{"formula": "CsCl-type LaTl", "sg": "Pm3̄m, #221", "xc": "r2SCAN", "bare intraband plasma frequency ħω_p [eV]": 3.57, "energy of the lowest plasmon mode [eV]": 10.60, "plasmonic figure of merit −ε′/ε″ at 633 nm": 0.38, "solar absorptivity of the opaque material [%]": 38, "visible light transmission (VLT) through a 10 nm film [%]": 25, "absorptive part ε_2 of the interband dielectric function averaged from 800 to 2500 nm": 41}